Compound	Symmetry	System	Theory	Result	measured
Cl2 Pd1 Se4	I4mm, No. 107	-	r²SCAN+rVV10	crystallographic density Dx 4.47 g/cm³; decomposition energy (negative if stable) 91 meV per atom; crystal binding energy relative to isolated atoms 2.82 eV atom⁻¹	-
Cs4BaS3	Cmcm	-	GGA-PBE	crystallographic density Dx 2.91 g/cm³; decomposition energy (negative if stable) 113 meV per atom; crystal binding energy relative to isolated atoms 2.93 eV atom⁻¹	-
MnTcO₄ (manganese technetium oxide)	Pnc2, No. 30	-	r²SCAN	crystallographic density Dx 6.03 g/cm³; decomposition energy (negative if stable) 26 meV per atom; crystal binding energy relative to isolated atoms 5.29 eV atom⁻¹	-
NaCoPt₂O₆ (sodium cobalt platinum oxide)	R3, No. 146	-	r²SCAN	crystallographic density Dx 7.13 g/cm³; decomposition energy (negative if stable) 15 meV per atom; crystal binding energy relative to isolated atoms 4.44 eV atom⁻¹	-
I4 Ir2 Te1	P1̄, No. 2	-	r²SCAN+D3	crystallographic density Dx 7.81 g/cm³; decomposition energy (negative if stable) 29 meV per atom	-
Sb2O3	Imm2	-	GGA-PBE	crystallographic density Dx 4.00 g/cm³; decomposition energy (negative if stable) 7 meV per atom; crystal binding energy relative to isolated atoms 4.23 eV atom⁻¹	Sb2O3 (phase not stated): cohesive energy 4.14 eV per atom (heats of formation); Sb2O3 (valentinite, orthorhombic, Pccn): density 5.8292 g/cm³ (X-ray)
Bi₂O₃ (bismuth oxide)	Pnma, No. 62	-	GGA-PBE	crystallographic density Dx 9.79 g/cm³; decomposition energy (negative if stable) 95 meV per atom; crystal binding energy relative to isolated atoms 3.98 eV atom⁻¹	Bi2O3 (P21/c): cohesive energy 1735.6 kJ/mol, or 3.5977 eV per atom (298 K, standard enthalpy of atomisation); Bi2O3 (α, P21/c): density 9.2 g/cm³ (directly measured density)
Li₃Ru₄O₉ (lithium ruthenium oxide)	C2/m, No. 12	-	r²SCAN	crystallographic density Dx 5.92 g/cm³; decomposition energy (negative if stable) 158 meV per atom; crystal binding energy relative to isolated atoms 4.77 eV atom⁻¹; N(EF) 0.22 per eV per atom	-
Si-wadeite (K₂Si₄O₉)	-	-	r²SCAN	crystallographic density Dx 3.08 g/cm³; decomposition energy (negative if stable) -6 meV per atom; crystal binding energy relative to isolated atoms 5.93 eV atom⁻¹	K2Si4O9 (phase not stated): density 2.335 g/cm³
Ag2 Ba2 Mn1 O2 Se2	I4/mmm, No. 139	-	r²SCAN	crystallographic density Dx 6.66 g/cm³; decomposition energy (negative if stable) 97 meV per atom; crystal binding energy relative to isolated atoms 4.32 eV atom⁻¹	-
SrCrO₄ (strontium chromium oxide)	P6₂22, No. 180	-	r²SCAN	crystallographic density Dx 3.07 g/cm³; decomposition energy (negative if stable) 31 meV per atom; crystal binding energy relative to isolated atoms 5.30 eV atom⁻¹	SrCrO4 (monoclinic, P21/c): density 3.895 g/cm³ (288 K)
MnFe₃B (manganese iron boride)	Cmcm, No. 63	-	r²SCAN	crystallographic density Dx 7.26 g/cm³; decomposition energy (negative if stable) 84 meV per atom; crystal binding energy relative to isolated atoms 4.79 eV atom⁻¹; N(EF) 0.60 per eV per atom	-
Lu₃Ir₇B₂ (lutetium iridium boride)	R3̄m, No. 166	-	r²SCAN	crystallographic density Dx 17.10 g/cm³; decomposition energy (negative if stable) 40 meV per atom; crystal binding energy relative to isolated atoms 7.06 eV atom⁻¹; N(EF) 0.81 per eV per atom	-
TaW₄B₃ (tantalum tungsten boride)	I4/mcm, No. 140	without spin polarization	r²SCAN	crystallographic density Dx 16.34 g/cm³; crystal binding energy relative to isolated atoms 7.63 eV atom⁻¹; N(EF) 0.34 per eV per atom	-
TaCo₃ intermetallic	P6₃/mmc, No. 194	-	r²SCAN	crystallographic density Dx 12.54 g/cm³; N(EF) 0.77 per eV per atom	TaCo3 (α, Cu3Au type, Pm-3m): density 12.25 g/cm³ (X-ray density, metastable phase, X-ray diffraction)
CdCoTc2O6	R3	-	r²SCAN+U	crystallographic density Dx 6.63 g/cm³; decomposition energy (negative if stable) 39 meV per atom	-
In2 Na1 P1 S2	I4̄m2, No. 119	-	r²SCAN	crystallographic density Dx 3.62 g/cm³; decomposition energy (negative if stable) 47 meV per atom; crystal binding energy relative to isolated atoms 3.34 eV atom⁻¹	-
CaCu₂F₇ (calcium copper fluoride)	C2/c, No. 15	-	r²SCAN	crystallographic density Dx 3.63 g/cm³; decomposition energy (negative if stable) 32 meV per atom; crystal binding energy relative to isolated atoms 4.07 eV atom⁻¹; N(EF) 0.14 per eV per atom	-
Hf₂Be₃Ga intermetallic	R3̄m, No. 166	without spin polarization	r²SCAN	crystallographic density Dx 9.16 g/cm³; crystal binding energy relative to isolated atoms 4.73 eV atom⁻¹; N(EF) 0.83 per eV per atom	-
Co₂P (cobalt phosphide)	Fm3̄m, No. 225	-	r²SCAN	crystallographic density Dx 7.43 g/cm³; crystal binding energy relative to isolated atoms 4.73 eV atom⁻¹; N(EF) 0.445 per eV per atom	Co2P (Pnma): density 7.546 g/cm³ (x-ray)
I1 Sb1 Sr2	R3̄m, No. 166	-	r²SCAN	crystallographic density Dx 4.37 g/cm³; crystal binding energy relative to isolated atoms 3.43 eV atom⁻¹	-
As4 K2 O7	C2, No. 5	-	GGA-PBEsol	crystallographic density Dx 3.32 g/cm³	-
Tl2LuF5	Cmcm	-	r²SCAN	crystallographic density Dx 7.78 g/cm³; decomposition energy (negative if stable) 22 meV per atom; crystal binding energy relative to isolated atoms 4.74 eV atom⁻¹	-
half-Heusler TaFeSb	F4̄3m, No. 216	-	r²SCAN+rVV10	crystallographic density Dx 11.61 g/cm³; decomposition energy (negative if stable) -59 meV per atom; crystal binding energy relative to isolated atoms 5.56 eV atom⁻¹	-
CsYMgTe₃ (cesium yttrium magnesium telluride)	Cmcm, No. 63	-	r²SCAN	crystallographic density Dx 4.53 g/cm³; decomposition energy (negative if stable) -16 meV per atom; crystal binding energy relative to isolated atoms 3.70 eV atom⁻¹	-
ThCr2Si2-type LaCo₂P₂	-	-	r²SCAN	crystallographic density Dx 6.64 g/cm³; crystal binding energy relative to isolated atoms 5.04 eV atom⁻¹; N(EF) 0.485 per eV per atom	-
Na₂CuNiF₆ (sodium copper nickel fluoride)	P2₁/c, No. 14	-	r²SCAN+U	crystallographic density Dx 4.10 g/cm³; decomposition energy (negative if stable) 3 meV per atom	-
PbMo₃Se₃ (lead molybdenum selenide)	P6₃/m, No. 176	-	r²SCAN	crystallographic density Dx 8.13 g/cm³; decomposition energy (negative if stable) 93 meV per atom; crystal binding energy relative to isolated atoms 4.32 eV atom⁻¹	-
Cs₂CaSnTe₄ (cesium calcium tin telluride)	I4̄2m, No. 121	-	r²SCAN+rVV10	crystallographic density Dx 4.79 g/cm³; decomposition energy (negative if stable) 32 meV per atom; crystal binding energy relative to isolated atoms 3.27 eV atom⁻¹	-
KLi2NbO4	I-42m	-	r²SCAN	crystallographic density Dx 3.29 g/cm³; decomposition energy (negative if stable) 48 meV per atom; crystal binding energy relative to isolated atoms 5.22 eV atom⁻¹	-
Ca3MnO4	C2/m	-	r²SCAN+U	crystallographic density Dx 3.81 g/cm³; decomposition energy (negative if stable) 20 meV per atom	-
GdMn2H6	F-43m	-	r²SCAN	crystallographic density Dx 6.04 g/cm³; decomposition energy (negative if stable) -32 meV per atom; crystal binding energy relative to isolated atoms 3.08 eV atom⁻¹	-